First-principles data

When an Y-for-Si substitution in alpha-silicon nitride (6c Wyckoff site, 4 N neighbors, mean distance 1.74 Å) is calculated with DD-RSH-CAM, the shortest Y–N separation, defect charge +3 is 2.19 Å, the Y displacement from the ideal lattice site, charge state +3 is 2.13 Å, the shortest Y–N separation, defect charge +2 is 2.17 Å, the Y displacement from the ideal lattice site, charge state +2 is 2.02 Å, the shortest Y–N separation, defect charge +1 is 2.19 Å and the Y displacement from the ideal lattice site, charge state +1 is 1.96 Å.

We ran PBEsol ΔSCF on r²SCAN+rVV10 geometries on a surface Si atom (bonded to 4 Ni and Si, and to Pt of the adsorbate; 0.3 Å above the adsorbate-free surface's top heavy atom) beside reacted Pt(MeCp)Me3 (split into C8H13Pt (on Si) and CH3 (on Si)) on bare Pnma-NiSi(010) (shortest cell edge along b) (coverage 0.89 × 10¹⁴ cm⁻²) (remark: its lab check passed, but had no case like this; the thin slab distorts; the surface is metastable, as it has a lower form; other products may be lower) and found that its Si 2p3/2 core-electron binding energy (CEBE) from EF on a scale anchored to one measured line is 99.62 eV and its ΔEB(Si 2p3/2) relative to the substrate line is -0.15 eV.

When Co substituting for Si at the coincidence interface of Si-terminated CoSi2(111) with N-terminated wurtzite AlN(000-1) (interface area per antisite atom 1.10 nm², commensurate at 9:13 surface cells, 13.9° twist, AlN strains 0.7% / 0.7%) is calculated with r²SCAN (remark: this method missed its lab check; an idealized interface, with no sites tried inside the AlN; the conductor would break within itself first), the Rice–Wang cohesion change ΔW_sep per antisite atom on the CoSi2 fracture surface (negative means embrittling, positive means strengthening) is -0.18 eV and the change in the work of separation per unit area, antisite atom on the CoSi2 fracture surface is -0.03 J m-2.

We ran RPBE//r²SCAN+rVV10 on WF6 adsorbed on bare Co(0001) slab (in-plane cell area 0.84 nm²) (remark: not checked against measurements) and found that its E_ads of the molecule (negative = bound) is 1.49 eV.

We ran HSE06 on r²SCAN+rVV10 geometries on Ga-substituted wurtzite Al0.67Sc0.33N (16.7% cation-site substitution) ((0001) thin film, 0% epitaxial strain, one Al24Sc16Ga8N48 SQS supercell, lowest unconstrained path found for ferroelectric switching of 48 f.u.) and found that its theoretical bandgap energy (at the transition state) is 4.13 eV.

We ran r²SCAN+rVV10 with HSE06 band edges on a Br-for-N substitution in h-boron nitride (growth conditions chosen to minimise the dopant's formation energy, chemical potentials of -1.08 eV (Br) and -2.81 eV (N) referenced to the elements) (remark: not converged with the cell's size; an unsure finite-size correction; not checked against measurements) and found that its formation energy (charge +2, Fermi level at VBM) is 2.85 eV.

We ran rev-vdW-DF2//r²SCAN+rVV10 on the reaction SiH3CH3(g) → SiH3* + CH3* (dissociative adsorption) at two top atoms that surface each other across a trough (bare Si and bare Si) on otherwise hydrogen-covered silicon (110) surface (in-plane supercell area 1.25 nm²) (remark: r2SCAN+rVV10 missed its lab check on barriers) and found that its ΔE‡ (from the adsorbed state) is 0.50 eV, its energy of the transition state above the separated reactants is 0.25 eV, its reverse activation barrier Ea(rev) is 2.46 eV and its ΔE‡_overall, largest rise from any state to a subsequent one is 0.50 eV.

We ran DD-PBE0 on HSE06 geometries on Ge on Si's site next to a vacancy of O in α-quartz SiO2 [P3221] (charge -1, spin 1/2, about C1 symmetry, nucleus: Si with 3 O at 1.64 to 1.66 Å and 1 Ge at 2.62 Å, 2.62 Å from the atom with the most spin) (remark: a lower, rearranged state exists; the isotropic part lacks core polarization) and found that its ²⁹Si isotropic hyperfine coupling constant is -976 MHz and its A_dip(²⁹Si) (A∥ = A_iso + 2A_dip) is -34.2 MHz.

We ran HSE06 on r²SCAN geometries on an O atom (bonded to 3 In and 1 Ga at 1.94 to 2.34 Å) in amorphous oxide of In and Ga in the atomic ratio 2:1 (pristine structure from quench run 1) (remark: such values missed their lab check; a learned potential made the glass) and found that its electric quadrupole coupling constant C_Q of the O-17 nucleus is 2.66 MHz.

We ran B3LYP-D4/C-PCM on the aqueous cleavage of the Ge-Ge bond of Ge(SiH3)2(OH)-GeH3 (a cluster model of SiGe) by HF2⁻ (3 further explicit waters, etchant at 1 mol/L, direct path with no adduct) (remark: this method missed its lab check; ωB97M-V's barriers for Ge and SiGe are far above those from measured etch rates) and found that its ΔG(lower → upper point) at T = 25 °C using the barrier-determining pair from ωB97M-V is 150.1 kJ/mol.

When a Zn atom (bonded to 4 O; 3.00 Å from the defect) at an O vacancy holding one H (charge -1; as H on metal; the missing O was bonded to 3 In; nearest metals In at 1.6 Å, In at 1.9 Å, In at 2.1 Å, Zn at 3.0 Å and Zn at 3.3 Å) in InGaZnO4 in a low-density amorphous state at 4.75 g/cm³ is calculated with LAK on r²SCAN geometries (remark: such values missed their lab check; a learned potential made the glass; it may ionize in a larger cell; metals trap two of the electrons, and in HSE06 such forms are almost never as stable as charge +1), the ⁶⁷Zn quadrupolar coupling constant C_Q is 27.1 MHz.

We ran r²SCAN+rVV10 on an unsupported 10-cation-layer slab model of the rutile (P42/mnm) TiO2 (001) surface ((2×2) surface cell of 84 Å², 2 H2O adsorbed per side) (remark: not checked against measurements) and found that its cation Bader charge averaged over cation layer 1 on both sides (layer 1 = outermost) is 2.27 e, its cation Bader charge averaged over cation layer 2 on both sides (layer 1 = outermost) is 2.30 e, its cation Bader charge averaged over cation layer 3 on both sides (layer 1 = outermost) is 2.34 e, its cation Bader charge averaged over cation layer 4 on both sides (layer 1 = outermost) is 2.35 e and its cation Bader charge averaged over cation layer 5 on both sides (layer 1 = outermost) is 2.36 e.

When Nb2CS MAX phase (DFT-r2SCAN optimised crystal structure) is calculated with r²SCAN+SOC + Boltzmann transport with a constant mean free path (remark: the same calculation in r2SCAN missed its lab check; a component's sign depends on the scattering that is assumed; so anisotropic that a polycrystal's value can lie far from the mean), the ordinary RH (B ∥ a, B → 0, 295 K) is 0.823 ×10⁻¹⁰ m³/C, the low-field ordinary Hall coefficient RH at 295 K for B ∥ c is -0.175 ×10⁻¹⁰ m³/C and the low-field ordinary Hall constant at 295 K, averaged over field directions (positive if hole-like) is 0.490 ×10⁻¹⁰ m³/C.

When an isolated pair of neutral Se and Nb atoms (lowest electronic state found, head-on collision, by centre-of-mass energy) is calculated with scalar-relativistic r²SCAN (remark: not checked against measurements), the closest-approach distance at 1 eV is 1.767 Å, the closest-approach distance at 3 eV is 1.712 Å, the closest-approach distance at 10 eV is 1.584 Å, the closest-approach distance at 30 eV is 1.392 Å, the closest-approach distance at 100 eV is 1.124 Å and the closest-approach distance at 300 eV is 0.867 Å.

We ran transition-state theory on rev-vdW-DF2//r²SCAN+rVV10 on the reaction SiH2I2 → SiHI* + H* + I* (in which further bonds part too) on bare W(110) (1.13 nm² cell, gas at 10 Pa) (remark: this method missed its lab check on sticking probabilities; a lower, reacted state exists; an upper limit; no saddle was found) and found that its log10 of the reaction probability per surface collision at 250 °C is 0.0.

We ran r²SCAN+rVV10//rev-vdW-DF2 on AlHF2 adsorbed on the (100) facet of RuAl with Al as the terminating layer (remark: the same calculation in rev-vdW-DF2 missed its lab check on binding energies) and found that its harmonic free energy of adsorption at 10 Pa and 200 °C is -1.39 eV, its harmonic free energy of adsorption at 10 Pa and 300 °C is -1.12 eV and its harmonic free energy of adsorption at 10 Pa and 400 °C is -0.85 eV.

We ran ωB97M-V without VV10//ωB97X-D3(BJ) on gaseous MoCp2(OMe)2 (name: bis(cyclopentadienyl)dimethoxomolybdenum) and found that its electric dipole moment is 3.54 D.

When the gas-phase reaction Sc(nacnac)3 → Sc(nacnac)2 + nacnac (nacnac: N,N'-dimethyl-2,4-pentanediiminato) is calculated with ωB97M(2)//PBE0-D3(BJ) (remark: not checked against measurements; the functionals disagree widely), the ΔH_diss(298 K) of the bond is 443.7 kJ/mol.

We ran r²SCAN+rVV10 on r²SCAN geometries on amorphous SiO2 (densified) containing one interstitial Mg atom (energetically preferred site of each cell, arithmetic mean over cells) (remark: not checked against measurements; the glass is a bond-switching model) and found that its (0/+2) level relative to the valence band maximum is 3.65 eV.

When a Si atom (bonded to 2 O at 1.65 to 1.66 Å and 2 Si at 2.34 to 2.38 Å; 0.5 Å into the Si from the interface) in a stack of (001)Si/HfO2 structure is calculated with PBEsol ΔSCF on HSE06 geometries (remark: atoms' shifts narrowly missed their lab check; one small model of the interface; the frozen core made Si's shifts 12% too large in test molecules), the EB − ⟨EB⟩ for Si 2p (average taken inside the Si layer) is 1.49 eV, the initial-state Si 2p core-level shift with respect to the average line position in the Si interior is 0.92 eV and the core-hole screening contribution to the Si 2p shift with respect to the average line inside the elemental silicon is 0.57 eV.

When the reaction [C4H7O2]* + Mo(CO)6 → [C4H7O2]Mo(CO)5* + CO at a full inhibitor layer of butanoic acid (bound by nPrCOOH + OH* → C4H7O2* + H2O; 4.5 per nm²) on amorphous Al2O3 with 7.2 OH per nm² (1.11 nm² cell, gas at 10 Pa) is calculated with transition-state theory on optB88-vdW//r²SCAN+rVV10 (remark: not checked against measurements; one patch of a glass that a learned potential made; the slab has a lower form; with estimated vibrations), the log10 of the net turnover frequency in s⁻¹ at 150 °C, neglecting competing reactions is -12.5, the log10 of the net turnover frequency in s⁻¹ at 250 °C, neglecting competing reactions is -10.1 and the log10 of the net turnover frequency in s⁻¹ at 350 °C, neglecting competing reactions is -8.5.

We ran ωB97M-V//ωB97X-D3(BJ) on the gas-phase dissociative electron attachment e⁻ + InCpMe2 → InMe2⁻ + Cp (remark: not checked against measurements) and found that its thermochemical reaction threshold ΔE(0 K) is 1.35 eV.

We ran HSE06 on r²SCAN geometries on an O atom (neighbours Zn at 1.97 Å (which has 3 O), Zn at 1.99 Å (4 O), In at 2.18 Å (6 O), In at 2.26 Å (6 O); 3.05 Å from the defect) at an O vacancy (charge +1; the missing O was bonded to 3 In and 1 Zn; nearest metals Zn at 1.7 Å, In at 2.1 Å, In at 2.4 Å, In at 2.7 Å and In at 3.4 Å) in a-InGaZnO (In:Ga:Zn = 3:1:2) (remark: a learned potential made the glass; it may ionize in a larger cell; this form is never the stable one in HSE06) and found that its site-projected s spin magnetisation (PAW sphere) is 0.007 electrons and its p spin population ρp inside the atom's PAW sphere is 0.045 electrons.

When the isolated neutral Ni–Y diatomic system (lowest potential curve found, separated-atom asymptote set to zero) is calculated with scalar-relativistic CCSD(T) (remark: not checked against measurements), the interaction energy ΔE_int at 1.8 Å is -1.272 eV and the interaction energy ΔE_int at 2 Å is -2.429 eV.

When an O atom (neighbours Ga at 1.76 Å (which has 4 O), Ga at 1.80 Å (4 O)) in amorphous Ga2O3 (defect-free, quenched sample 3, 1 eV broadening, energy scale calibrated to ZnO's measured peak) is calculated with r²SCAN with a full core hole (remark: such values missed their lab check; a learned potential made the glass), the O K-edge absorption threshold (taken at a cross-section of 0.25 Mb) is 532.20 eV, the O K-edge XAS centroid (528–548 eV) is 538.84 eV, the X-ray absorption peak energy Ep (O K edge, 1st of 4 peaks) is 534.6 eV, the O K-edge XAS peak position (peak 2 of 4) is 539.5 eV, the energy position of peak 3 of 4 in the O K-edge absorption spectrum is 544.5 eV and the O K-edge NEXAFS peak position (4th of 4) is 547.3 eV.

We ran PBEsol on rescaled r²SCAN geometries on a free-standing (100) nanofilm (thickness 0.54 nm) of copper [#225] (thickness of 3 atomic planes) and found that its g(EF), electronic density of states per atom at the Fermi level is 0.335 states/(eV atom).

We ran a collision-limit estimate on ωB97M(2)//PBE0-D3(BJ) on the gas-phase reaction CuCp → Cu + Cp (remark: not checked against measurements) and found that its log10(k∞,max/s⁻¹) at 200 °C is -10.3, its log10(k∞,max/s⁻¹) at 300 °C is -5.5 and its log10(k∞,max/s⁻¹) at 400 °C is -2.1.

When the gas-phase dissociative ionization e⁻ + iPr → CH3CH + CH3⁺ + 2 e⁻ (parent molecule: isopropyl radical) is calculated with ωB97M-V//ωB97X-D3(BJ) (remark: not checked against measurements; a ground state's spin is unsure), the thermochemical reaction threshold ΔE(0 K) is 13.96 eV.

When the reaction HCN* → CN* + H* on Si-terminated tetragonal WSi2(112) is calculated with harmonic transition-state theory on r²SCAN+rVV10//rev-vdW-DF2 (remark: the same calculation in rev-vdW-DF2 missed its lab check on barriers), the base-10 logarithm of the per-site reverse rate constant in s⁻¹ at 300 °C and unit coverages is 0.3 and the log10 of the reactive sticking coefficient at 300 °C is -0.1.

When the aqueous [Fe(C6H6O7)(H2O)4]⁺ ion (octahedral, sextet, ligand bound by 1 alcohol O and 1 carboxyl O, protonated at carboxyl O ×2; ligand, in any protonation state: citrate) is calculated with B3LYP-D4/C-PCM with no outer waters, the bond length from Fe to the ligand's alcohol O is 1.857 Å, the bond distance between the iron centre and the carboxyl O donor atom is 2.009 Å, the minimum Fe–O(H2O) bond distance is 2.095 Å and the longest Fe–O(H2O) bond is 2.128 Å.

We ran r²SCAN on an In atom (bonded to 5 O; 3.50 Å from the defect) at interstitial H (charge -1; as H on metal; nearest metals In at 1.8 Å, Zn at 1.9 Å, In at 2.5 Å, In at 2.8 Å and Zn at 2.8 Å) in amorphous oxide of In and Zn in the atomic ratio 1:1 (remark: not checked against measurements; a learned potential made the glass; usually not the lowest form at this charge; without the cell's charged background, about 0.2 eV higher per unit of positive charge; with the core hole its sign may differ) and found that its In 1s binding energy shift without final-state effects, relative to the In average in the defect-free film is 0.24 eV and its initial-state contribution to the In 1s binding energy shift, referenced to the same atom with no defect present is -0.14 eV.

We ran r²SCAN+rVV10 on a free-standing (101) film of 8 cation layers cut from polar orthorhombic (Pca21) HfO2 (polar axis c, with 1 × (O replaced by 2 Cl) on each face per 36 Å² cell, faces named by its polarization as cut) (remark: not checked against measurements; the film left that phase as it relaxed, and what it became depends on the search) and found that its out-of-plane distance between metal-ion layers 7 and 8, numbered from the positively poled face is 1.511 Å.